Computed values

Within r2SCAN+D3(BJ), Br2 I1 Sn1 (C2/m) (-1% (001) biaxial strain) is found to have an energy relative to the unstrained cell of 0.600 meV/atom and a mean in-plane stress, positive in tension of -0.195 GPa.
Within r2SCAN meta-GGA, As7 In8 Sb1 (R3) (+3% uniaxial strain parallel to [11-20]) is found to have an energy relative to the unstrained cell of 5.499 meV/atom and a uniaxial stress, positive in tension of 2.202 GPa.